## Li7Lu7Cd2O16 (Cm)
HSE06 results
magnetic moment: 0.0 μB per atom

## CuSi2Ta (P4/nmm)
r2SCAN results
magnetic moment: 0.0 μB per atom

## HfO6SbY (P-1)
r2SCAN results
magnetic moment: 0.0 μB per atom

## Gd2S3 (Pnma)
HSE06 results
magnetic moment: 0.0 μB per atom

## BeO6P2 (I-42m)
PBE results
magnetic moment: 0.0 μB per atom

## filled skutterudite LaOs4P12 (Im-3)
PBE results
magnetic moment: 0.0 μB per atom

## AgBrHgS (Pmma)
r2SCAN+rVV10 results
magnetic moment: 0.0 μB per atom

## CsNaThF6 (Cc)
r2SCAN results
magnetic moment: 0.0 μB per atom

## Li2NiCu2Zn (C2/m)
r2SCAN results
magnetic moment: 0.0 μB per atom

## Ti8N (P-3m1)
PBE results
magnetic moment: 0.0 μB per atom

## CoRhSi2Sr (P4/nmm)
r2SCAN results
magnetic moment: 0.1 μB per atom

## F6K2NiPd (P4/mmm)
HSE06 results
magnetic moment: 0.0 μB per atom

## H3NaZn (Pm-3m)
PBE results
magnetic moment: 0.0 μB per atom

## Co3Ga (Pm-3m)
r2SCAN results
remark: the magnetic order is undecided
magnetic moment: 1.2 μB per atom

## SrCdSn (P63mc)
PBE results
magnetic moment: 0.0 μB per atom

## As4IO6Tl (P6/mmm)
r2SCAN+rVV10 results
magnetic moment: 0.0 μB per atom

## LiS4V3 (P-3m1)
r2SCAN results
magnetic moment: 0.0 μB per atom

## As2S11Si4 (Amm2)
r2SCAN results
magnetic moment: 0.0 μB per atom

## As2Ba2Cs3I (C2/c)
PBE results
magnetic moment: 0.0 μB per atom

## NbI3Br (C2/m)
r2SCAN+D4 results
magnetic moment: 0.0 μB per atom

## Ba4CuO5 (Cmcm)
r2SCAN results
magnetic moment: 0.0 μB per atom

## Ir2La5 (C2/c)
PBE results
magnetic moment: 0.0 μB per atom

## VF2 (Pa-3)
r2SCAN+U results
remark: the magnetic order is undecided
magnetic moment: 1.0 μB per atom

## AsBiO4 (P21/m)
PBE results
magnetic moment: 0.0 μB per atom

## GeSnTe2 (Pm)
r2SCAN+rVV10 results
magnetic moment: 0.0 μB per atom

## MgS2 (Pbca)
r2SCAN results
magnetic moment: 0.0 μB per atom

## FeSi-type RhSn
PBE results
magnetic moment: 0.0 μB per atom

## F7GaLiMn (Cc)
r2SCAN+U results
remark: the magnetic order is undecided
magnetic moment: 0.4 μB per atom

## BaCaKO5Ta (P4/nmm)
PBE results
magnetic moment: 0.0 μB per atom

## Cr5O6 (Cmmm)
r2SCAN+U results
magnetic moment: 0.0 μB per atom

## CdPtSr (Pnma)
PBE results
magnetic moment: 0.0 μB per atom

## F6FePdTl (Pmmm)
r2SCAN+U results
magnetic moment: 0.0 μB per atom